A C atom (in C3H9HfNO; bonded to 3 H and N) of the adsorbed product of the step (O)2Hf(NEtMe)2* + H2O → (O)2Hf(NEtMe)(OH)* + HNEtMe (earlier: Hf(NEtMe)4 binds at O-H and loses NEtMe as HNEtMe, then the grafted group loses NEtMe as HNEtMe to another O-H) on amorphous SiO2 bearing 4.1 OH groups per square nanometer (at a coverage of 0.69/nm²) was studied in PBEsol ΔSCF on r2SCAN+rVV10 geometries (remark: its lab check passed, but had no case like this; one small patch, and a learned potential made the glass; the surface is metastable, as it has a lower form; the product may have lower forms), where its C 1s binding energy (referenced to the vacuum level of the adsorbate-free surface, calibrated to one measured line) equals 290.88 eV.

Within HSE06 on r2SCAN geometries, a Ga atom (bonded to 4 O; 3.00 Å from the defect) at an O vacancy (charge +2; the missing O was bonded to 1 In, 1 Ga and 1 Zn; nearest metals In at 2.4 Å, Zn at 2.5 Å, Ga at 3.0 Å, Ga at 3.4 Å and Zn at 3.8 Å) in low-density amorphous InGaZnO4 (4.75 g/cm³) (remark: such values missed their lab check; a learned potential made the glass; includes a lasting rearrangement of the glass) is found to have a ⁷¹Ga quadrupolar coupling constant C_Q of -9.0 MHz.